[r²SCAN + T-matrix and Boltzmann transport] 3C-carborundum, gadolinium dopant on a carbon site, charge state +3, off-center Gd, free-carrier scattering neglected, defect concentration 1×10²⁰ cm⁻³, 300 K, RTA (remark: this method missed its lab check on dopants that give free carriers; the defect's scattering is probably a little low; may not be converged in the phonon mesh): phonon frequency (below which 50% of the heat is carried) = 2.0 THz, phonon mean free path (below which 50% of the heat is carried) = 270 nm
[HSE06 on r²SCAN geometries] amorphous InGaZnO4 (cooled at 270 K/ps), Zn atom (bonded to 3 O and 1 H; to 4 O without the defect; 1.76 Å from the defect) at an O vacancy holding one H (charge -1; as H on metal; the missing O was bonded to 1 In, 1 Ga and 2 Zn; nearest metals Ga at 1.9 Å, Zn at 2.1 Å, In at 2.3 Å, Ga at 2.4 Å and Zn at 2.5 Å) (remark: such values missed their lab check; a learned potential made the glass; metals trap two of the electrons, and in HSE06 such forms are almost never as stable as charge +1): quadrupole coupling C_Q of ⁶⁷Zn = -16.4 MHz
[HSE06 + Boltzmann transport with a constant relaxation time] sodium tin sulfide NaSnS2 (No. 166), r²SCAN geometry (remark: the same calculation in r2SCAN missed its lab check on Hall coefficients for a constant mean free path; the lattice has imaginary phonons at 295 K in one or more functionals; a component's sign depends on the scattering that is assumed; so anisotropic that a polycrystal's value can lie far from the mean): ordinary weak-field Hall coefficient at 295 K (negative if electron-like) (field along a) = -3.46 ×10⁻¹⁰ m³/C, ordinary weak-field Hall coefficient at 295 K (negative if electron-like) (field along c) = -6.50 ×10⁻¹⁰ m³/C, ordinary weak-field Hall coefficient at 295 K (negative if electron-like) (averaged over directions) = -4.47 ×10⁻¹⁰ m³/C
[r²SCAN] Cl solute at the Σ9 (111)/(-1-15)[1-10] asymmetric tilt GB in fcc Cu, substitutional at a Cu site 0.5 Å from the GB plane, one solute per 1.00 nm² (remark: this method missed its lab check): segregation energy from a substitutional site in bulk Cu (negative if bound) = -0.71 eV
[r²SCAN ΔSCF on r²SCAN+rVV10 geometries] clean Rh(111), Br atom (bonded to 3 Rh of the surface; one of 3 alike) of reacted SiBr4 (split into BrSi (on Rh) and 3 × Br (on Rh)), coverage 1.01 × 10¹⁴ cm⁻² (remark: its lab check passed, but had no case like this; other products may be lower): core-level Br 3d5/2 binding energy (from the Fermi level, calibrated to one measured line) = 69.02 eV
[HSE06] germanium (Ge), interstitial germanium, at the measured lattice, charge +1, spin 1/2, about Cs symmetry, nucleus: Ge with 4 Ge at 2.41 to 2.45 Å, 2.41 Å from the atom with the most spin (remark: this charge is never the stable one; the isotropic part lacks core polarization): isotropic ⁷³Ge hyperfine coupling a = -17.1 MHz, axial ⁷³Ge hyperfine coupling b (A∥ = a + 2b) = -2.76 MHz
[DD-r²SCAN] β-Si3N4 (P63/m), vacancy of N, in its lowest form at each charge (remark: not checked against measurements): lowest principal value of the elastic dipole (positive if it expands the crystal) (charge -1, Fermi level at the valence band top) = -17.9 eV, middle principal value of the elastic dipole (positive if it expands the crystal) (charge -1, Fermi level at the valence band top) = -7.0 eV, highest principal value of the elastic dipole (positive if it expands the crystal) (charge -1, Fermi level at the valence band top) = 12.9 eV
[harmonic transition-state theory on optB88-vdW//rev-vdW-DF2] decomposition of adsorbed Al(C2H5)3 to adsorbed Al(C2H5)2 and adsorbed C2H5 on Al-terminated θ-CuAl2(001) (remark: the same calculation in rev-vdW-DF2 missed its lab check on barriers; the saddle has no imaginary mode on a rigid slab): log10 of the forward rate constant in s⁻¹ (200 °C) = 9.1, log10 of the forward rate constant in s⁻¹ (300 °C) = 9.5, log10 of the forward rate constant in s⁻¹ (400 °C) = 9.8, log10 of the backward rate constant in s⁻¹ (300 °C, per site at unit coverages) = 8.5, log10 of the reaction probability per collision from the gas (300 °C) = 0.0
[PBEsol + transition-state theory with r²SCAN vibrations] intermetallic Cu3Al (No. 59), interstitial copper, a < b setting (remark: the same calculation in r2SCAN missed its lab check on diffusion in compounds; the barrier is too low for transition-state theory): log10 of the defect's own diffusion coefficient in cm²/s at 300 °C (along a) = -3.2
[r²SCAN + T-matrix and Boltzmann transport] aluminium nitride (AlN), gallium dopant on an aluminum site, uncharged defects at 1E20/cm3, mean over crystal directions (remark: this method missed its lab check): lattice thermal conductivity at 300 K (with only the defect's mass change) = 193 W/(m K), lattice thermal conductivity at 300 K (with only the defect's force-constant change) = 329 W/(m K)
[HSE06 ΔSCF on r²SCAN+rVV10 geometries] hydroxylated (-111) face of monoclinic-phase HfO2 bearing 2.3 terminal and 2.3 bridging OH groups per square nanometer, Cl atom (bonded to Mo, and to Hf of the surface; Cl-Mo 2.46 Å, Cl-surface Hf 2.72 Å) of intact adsorbed MoOCl4, coverage 0.76 × 10¹⁴ cm⁻² (remark: not checked against measurements; partly dissociated, with a bond stretched by over 18%; a bond of the surface opens): core-level Cl 2p3/2 binding-energy shift (relative to Cl bonded to Mo in gaseous MoOCl4) = -1.99 eV
[r²SCAN ΔSCF on r²SCAN+rVV10 geometries] clean Ru(0001), Si atom (in SiH; bonded to H, and to 3 Ru of the surface) of reacted SiH3 (split into SiH (on Ru) and 2 × H (on Ru)), coverage 0.99 × 10¹⁴ cm⁻² (remark: its lab check passed, but had no case like this; other products may be lower): core-level Si 2p3/2 binding energy (from the Fermi level, calibrated to one measured line) = 98.82 eV
[RPBE//r²SCAN+rVV10] bare α-Al2O3(0001), reaction AlMe3 → AlMe2* + Me* (dissociative adsorption), periodic cell with a 1.37 nm² cross section (remark: not checked against measurements): adsorption energy before reaction (negative if bound) = -2.27 eV, reaction energy (from the separated reactants to the product, at the best site found) = -2.53 eV
[r²SCAN ΔSCF on r²SCAN+rVV10 geometries] (101) face of alpha-cristobalite SiO2 carrying 4.9 hydroxyls per square nanometre as single silanols, C atom (in a molecule with no bond to the surface; bonded to 3 H and N; one of 2 alike) of intact adsorbed SiMe3(NMe2), coverage 0.61 × 10¹⁴ cm⁻² (remark: not checked against measurements): core-level C 1s binding-energy shift (relative to C bonded to 3 H and N in gaseous SiMe3(NMe2)) = 0.05 eV, initial-state part of the C 1s shift (relative to C bonded to 3 H and N in gaseous SiMe3(NMe2)) = 0.76 eV, final-state (screening) part of the C 1s shift (relative to C bonded to 3 H and N in gaseous SiMe3(NMe2)) = -0.71 eV
[ωB97M-V//ωB97X-D3(BJ)] the gas-phase dissociation Te(tBu)F⁻ → Te(tBu)⁻ + F (remark: not checked against measurements): dissociation energy at 0 K = 2.85 eV
[a mean-field microkinetic model on rev-vdW-DF2 (worse than guessing on published processes)] thermal ALD growth of Ir on Ir(111) from alternating pulses of [Ir(Me-amd)(CO)2] and B2H6, doses: 10 Pa for 2 s then 100 Pa for 10 s, with 5 s purges, Me-amd: N,N'-dimethylacetamidinate (remark: this model missed its lab check; the model has no sink for the precursor's carbon, so any that stays limits growth; saturation is unsure, as dense layers rebuild the surface; no growth of Ir, with solid BN favoured; that may be false, as this functional puts deposition too far uphill): net Ir growth per cycle (100 °C) = 0.027 atoms/nm²